cubic Ag$_3$TlHfS$_4$ [P$\bar{4}$3m, #215] by BLYP => average electron effective mass 0.49 m_0
Ba2Sr2Se3Te [I4/mmm] by DFT-HSE06 => average electron effective mass 0.39 m_0
CsK2TlCl4 [P2/m], +1.5% biaxial strain in the (010) plane, other dimensions held by DFT-r2SCAN => average electron effective mass 0.72 m_0
rhombohedral MgCd$_2$Zn$_4$Te$_7$ [R3m, #160] by DFT-r2SCAN => average electron effective mass 0.12 m_0
tetragonal Na$_2$ZnSiSe$_4$ [I$\bar{4}$, #82], 2 GPa by DFT-r2SCAN => average electron effective mass 0.24 m_0
cubic Na$_9$PTe$_3$ [Pm$\bar{3}$m, #221] by PBEsol+D3(BJ) => average electron effective mass 0.20 m_0
KMnCl3 [Pm-3m], at 2 GPa by DFT-r2SCAN (remark: doubtful) => average electron effective mass 2.76 m_0
triclinic C$_6$H$_{12}$O$_6$Re$_2$S$_2$ [P$\bar{1}$, #2], 2 GPa by DFT-HSE06 (remark: doubtful) => average electron effective mass 4.94 m_0
InNiGaF6 [P312] by HISS => average electron effective mass 0.93 m_0
cubic Cs$_2$CuIrCl$_6$ [Fm$\bar{3}$m, #225] by DFT-PBEsol (remark: doubtful: the gap is so narrow that the bands may be inverted) => average electron effective mass 0.37 m_0
rhombohedral YIn$_3$AlN$_5$ [R3m, #160] by r2SCAN+D3(BJ)-ATM => average electron effective mass 0.13 m_0
rhombohedral MgCd$_5$ZnTe$_7$ [R3m, #160], +2% [11$\bar{2}$0] uniaxial strain, lateral dimensions fixed by DFT-r2SCAN => average electron effective mass 0.11 m_0
CoAlCl6 [C2/c] by r2SCAN+rVV10 (remark: doubtful) => average electron effective mass 4.42 m_0
monoclinic MgGaSiN$_3$ [Cc, #9] by DFT-HSE06 => average electron effective mass 0.32 m_0
tetragonal Ca$_2$SbH [P4/nmm, #129] by DFT-PBEsol => average electron effective mass 0.47 m_0
rhombohedral NaLiGeTeO$_6$ [R3, #146], +2% (0001) biaxial strain, out-of-plane dimension fixed by DFT-r2SCAN => average electron effective mass 0.48 m_0